{"formula": "ScAlSF4", "sg": "P4/mmm", "case": "(1 0 1) slab", "xc": "DFT-r2SCAN", "remark": "may be polar", "surface energy [J/m²]": 1.86}
{"formula": "W2TeSe3", "sg": "P-6m2", "case": "(11-22) slab", "xc": "r2SCAN+rVV10", "remark": "perhaps lowered by a distortion", "surface energy [J/m²]": 1.26}